Task: estimate the r2SCAN+rVV10 result for the etch step (*N)2(*NH)SiF + H2O(g) → (*N)(*NH)SiF(OH) + *NH (H2O breaking the Si-N back bond (to *N)) on β-Si3N4(0001) with 6.0 F and 6.0 NH per nm² (1.50 nm² cell).
Answer: change Δp in the outward component of the cell's electric dipole moment from the starting surface to the final state with products adsorbed 0.08 e Å

Task: estimate the HSE06 result for an O vacancy near the interface of SiO2 on Si(001) (5.9 Å into the amorphous SiO2 from interface 1, total charge 0, reaction: Si-Si + HCl → Si-Cl + H-Si) (remark: one path at one site in one model; an end point may not be fully relaxed; may include a change elsewhere in the stack; not checked against measurements).
Answer: EIS relative to neutral site + HCl(g) 0.63 eV, ETS − E(site⁰) − E(HCl, gas) 2.67 eV and ΔEFS vs. neutral site + HCl(g) 1.10 eV

Task: estimate the HSE06 ΔSCF on r2SCAN+rVV10 geometries result for a Cl atom (bonded to Hf of the surface) of reacted HCl (split into Cl (on Hf) and H (on O)) on pristine am-HfO₂ surface (surface coverage 0.84 nm⁻²) (remark: not checked against measurements; one small patch, and a learned potential made the glass; other products may be lower).
Answer: Cl 2p3/2 XPS chemical shift referenced to the Cl atom bonded to H in the free HCl molecule -3.78 eV

Q: What does LDA on r2SCAN+rVV10 geometries give for a short-circuited Mo(110)/Hf₀.₅Zr₀.₅O₂(001)/Mo(110) capacitor with a polar Pca2_1 film (8 cation planes thick, ordered alloy, bcc Mo strained to fit the film, abrupt single-domain model, polarization counted from cubic fluorite, polarized from bottom to top, with one O moved from the film's outermost layer into the electrode at the top interface, one per 79 Å², neutral cell) (remark: the same calculation in r2SCAN+rVV10 missed its lab check)?
A: The ΔE for O transfer (film → electrode) is 1.94 eV.